Calculated properties

## MoP (P-6m2), +3.6% uniaxial strain along [11-20]
r²SCAN results
DOS near EF (about ±0.2 eV): 0.422 states/eV per atom
Fermi-surface average of vF: 5.774 10⁵ m/s

## BiTaSe4, sheet, +1% uniaxial strain in its plane, at right angles to a shortest lattice vector, other dimensions held
GGA-PBE results
DOS near EF (about ±0.2 eV): 0.292 states/eV per atom
elastic strain energy: 0.690 meV per atom
uniaxial stress (tension positive): 0.594 N/m

## SrRu2As2 (I4/mmm, tetragonal), under uniaxial strain of -1% in the [100] direction
DFT-LDA results
DOS near EF (about ±0.2 eV): 0.340 states/eV per atom
elastic strain energy: 1.069 meV per atom
uniaxial stress (+ tensile, − compressive): -1.472 GPa

## Ag2InSn (P-6m2, hexagonal), [0001] axis strained by +1.5%, remaining dimensions unchanged
GGA-PBE results
DOS near EF (about ±0.2 eV): 0.400 states/eV per atom
elastic strain energy: 1.618 meV per atom
uniaxial stress (+ tensile, − compressive): 1.617 GPa

## CoPd3Ge2Si2 (Pm, monoclinic)
LDA (VWN) results
DOS near EF (about ±0.2 eV): 0.303 states/eV per atom

## PtPdCl8 (Imm2, orthorhombic)
RPBE results
DOS near EF (about ±0.2 eV): 0.768 states/eV per atom
G_VRH: 8.21 GPa
E_VRH: 21.90 GPa
VRH Poisson's ratio: 0.333
polycrystalline longitudinal sound velocity: 2.910 km s⁻¹
S-wave velocity of the polycrystalline material: 1.455 km s⁻¹

## Ta3Zr2C3Si2 (R3m, rhombohedral)
GGA-PBEsol results
DOS near EF (about ±0.2 eV): 0.512 states/eV per atom

## CsCl-type AuLi (Pm-3m)
PBE+D4 results
DOS near EF (about ±0.2 eV): 0.245 states/eV per atom
C11: 67.68 GPa
C12: 69.39 GPa
C44: 48.08 GPa

## ordered Sn0.5Ge0.25Si0.25 (R3m, rhombohedral), under uniaxial strain of -1.2% in the [11-20] direction
GGA-PBE results
DOS near EF (about ±0.2 eV): 0.196 states/eV per atom
Fermi-surface average of vF: 5.065 10⁵ m/s
elastic strain energy: 0.800 meV per atom
uniaxial stress (+ tensile, − compressive): -0.683 GPa

## SrPd2As2 (P4/mmm, tetragonal)
DFT-LDA results
DOS near EF (about ±0.2 eV): 0.426 states/eV per atom

## α-iron, (001)-plane biaxial strain: +1.5%
r²SCAN results
DOS near EF (about ±0.2 eV): 0.733 states/eV per atom
Fermi-surface average of vF: 4.387 10⁵ m/s
spin polarization near the Fermi level: -67.07 %
max. atomic spin moment ms: 2.674 μB
measured: unstrained Fe (Im-3m): ordered moment 2.2 μB (for Fe, polarized neutron diffraction)

## monoclinic CoGe (C2/m)
GGA-PBEsol results
DOS near EF (about ±0.2 eV): 0.537 states/eV per atom